First-principles data

| Compound | Symmetry | Functional | Result | measured |
|---|---|---|---|---|
| potassium aluminum selenide (KAlSe₂) | C2/c | r²SCAN+rVV10 shifted to the HSE06 gap | refractive index along the b axis at 589 nm 2.08; refractive index at 589 nm normal to the bc plane 2.10; refractive index n_c at 589 nm 2.19 | - |
| potassium titanium chloride (K₃Ti₂Cl₉) | Cmc2₁ | r²SCAN+U+rVV10 shifted to the HSE06 gap | refractive index at 589 nm for light polarized along a 1.82; refractive index along the b axis at 589 nm 1.80; refractive index n_c at 589 nm 1.84 | - |
| Ra₂PoF₂ | I4/mmm | r²SCAN+rVV10 shifted to the HSE06 gap | refractive index perpendicular to the c axis at 589 nm 2.40; refractive index n_c at 589 nm 2.23 | - |
| RbPbIBr2 | P4/mbm | r²SCAN shifted to the HSE06 gap + SOC | refractive index perpendicular to the c axis at 589 nm 2.27; refractive index n_c at 589 nm 3.01 | - |
| Ag₂NaSeCl₈ | P2/m | r²SCAN+rVV10 shifted to the HSE06 gap | n (λ = 589 nm, E at 47° to c) 1.90; refractive index along the b axis at 589 nm 2.22; refractive index at 589 nm in a direction 42° from the a axis 2.55 | - |
| RbNdTeSe | R3m | r²SCAN+rVV10 shifted to the HSE06 gap | refractive index perpendicular to the c axis at 589 nm 2.74; refractive index n_c at 589 nm 2.47 | - |
| C14H22CoN4O12 | P-1 | r²SCAN+rVV10 shifted to the HSE06 gap | refractive index at 589 nm in a direction 18° from the a axis 1.48; n (λ = 589 nm, E at 53° to c) 1.70; 589 nm refractive index along an indicatrix axis inclined at 38° to b 1.79 | - |
| Mg2GaPN4 | Pmn21 | r²SCAN shifted to the HSE06 gap | refractive index at 589 nm for light polarized along a 2.11; refractive index along the b axis at 589 nm 2.04; refractive index n_c at 589 nm 2.06 | - |
| GeO | Pca2₁ | r²SCAN+rVV10 shifted to the HSE06 gap | refractive index at 589 nm for light polarized along a 2.37; refractive index along the b axis at 589 nm 2.35; refractive index n_c at 589 nm 2.36 | GeO (amorphous): refractive index = 1.78 |
| cobalt fluoride (Co₂F₅) | P1̄ | r²SCAN+U shifted to the HSE06 gap | n (λ = 589 nm, E at 38° to c) 1.71; refractive index at 589 nm in a direction 20° from the a axis 1.80; 589 nm refractive index along an indicatrix axis inclined at 18° to b 1.84 | - |
| Rb2GeAs2 | Ibam | r²SCAN+rVV10 shifted to the HSE06 gap | refractive index at 589 nm for light polarized along a 2.81; refractive index along the b axis at 589 nm 2.95; refractive index n_c at 589 nm 3.29 | - |
| lithium strontium tantalum oxide (Li₆Sr₃Ta₂O₁₁) | Pmma | r²SCAN shifted to the HSE06 gap | refractive index at 589 nm for light polarized along a 1.88; refractive index along the b axis at 589 nm 1.87; refractive index n_c at 589 nm 1.89 | - |